DFT results

At the r²SCAN level, Cl2F5Fe2Rb (space group I4/mmm) shows a magnetization M of 0.0 μB/atom.
According to PBEsol, K4O3Pb (space group Cc) has a magnetization M of 0.0 μB/atom.
According to r²SCAN+rVV10, Os2Ti6Zn (space group I4/mmm) has a magnetization M of 0.0 μB/atom.
At the r²SCAN+U level, Co2(PO4)Cl (space group C2/c) (remark: the magnetic order is undecided) shows a magnetization M of 0.0 μB/atom.
At the r²SCAN level, La3Mg5Y5Zn2 (space group I4mm) shows a magnetization M of 0.1 μB/atom.
According to HSE06, O6Os2Sr (space group P-31m) has a magnetization M of 0.0 μB/atom.
At the r²SCAN level, cubic MnO3Sr shows a magnetization M of 0.0 μB/atom.
At the r²SCAN+rVV10 level, As2Ge3Te2 (space group R-3m) shows a magnetization M of 0.0 μB/atom.